We ran GGA-PBEsol on Fe2CoNi (No. 99) (+3% uniaxial strain along [110]) and found that its density of states within about 0.4 eV of the Fermi level is 1.035 states/eV per atom, its spin polarisation near the Fermi level is -63.94 %, its largest spin moment on one atom is 2.714 μB, its energy relative to the unstrained cell is 7.522 meV/atom and its uniaxial stress, positive in tension is 7.934 GPa.
When ZrNiSi4 (P2/c) is calculated with AM05, the density of states within about 0.4 eV of the Fermi level is 0.433 states/eV per atom.
We ran r²SCAN on Ti3Nb3Al2C4 (No. 164) and found that its density of states within about 0.4 eV of the Fermi level is 0.296 states/eV per atom.
We ran r²SCAN on TeSeO6 (No. 51) (remark: doubtful) and found that its density of states within about 0.4 eV of the Fermi level is 0.440 states/eV per atom.